## wurtzite AlN (P63mc), -1.6% uniaxial strain along [0001]
MEAM (force field) results
strain energy Es: 1.961 meV per atom
longitudinal stress in uniaxial tension (+) or compression (−): -3.639 GPa

## PtZrS4 (P2/m), +3% axial strain in the [001] direction
MACE-MPA-0+D3(BJ) (machine-learned potential) results
strain energy Es: 3.914 meV per atom
longitudinal stress in uniaxial tension (+) or compression (−): 1.974 GPa

## AlYO3 (R-3c), -0.5% (0001) biaxial strain
GGA-PBEsol results
strain energy Es: 0.900 meV per atom
average in-plane stress (σxx + σyy)/2 (tensile > 0): -2.535 GPa

## ZrSiC2 (P6_3mc), -1% (10-10) biaxial strain
GGA-PBEsol results
strain energy Es: 2.519 meV per atom
average in-plane stress (σxx + σyy)/2 (tensile > 0): -3.004 GPa

## AlInPAs (P3m1), +1% (0001) biaxial strain
LDA results
strain energy Es: 2.292 meV per atom
average in-plane stress (σxx + σyy)/2 (tensile > 0): 1.510 GPa

## SnNi4Lu (F-43m), -1% (001) biaxial strain
MACE-MPA-0 (machine-learned potential) results
strain energy Es: 1.124 meV per atom
average in-plane stress (σxx + σyy)/2 (tensile > 0): -1.284 GPa

## HgZn3Se2Te2 (Pmm2), +1% biaxial strain in the (001) plane
PBE+D3(BJ) results
strain energy Es: 0.911 meV per atom
average in-plane stress (σxx + σyy)/2 (tensile > 0): 0.550 GPa

## BiBaO2Br (I4mm), +2% axial strain in the [110] direction
PET-OMAD-S (machine-learned potential) results
strain energy Es: 2.700 meV per atom
longitudinal stress in uniaxial tension (+) or compression (−): 1.930 GPa

## wurtzite GaN (P63mc), -3% biaxial strain in the (11-20) plane
GGA-PBE results
strain energy Es: 25.97 meV per atom
average in-plane stress (σxx + σyy)/2 (tensile > 0): -11.51 GPa

## InScY2N4 (C2/m), +1% (100) biaxial strain
PET-MAD-S 1.6 (machine-learned potential) results
strain energy Es: 3.122 meV per atom
average in-plane stress (σxx + σyy)/2 (tensile > 0): 3.698 GPa

## PdCo2HfSi4 (Pm), -0.75% (010) biaxial strain
SevenNet-0 (machine-learned potential) results
strain energy Es: 0.614 meV per atom
average in-plane stress (σxx + σyy)/2 (tensile > 0): -0.906 GPa

## ZrSe2, sheet, -1.2% uniaxial strain along the shortest lattice vector
GFN1-xTB (tight binding) results
strain energy Es: 0.909 meV per atom
uniaxial stress (tension positive): -0.556 N/m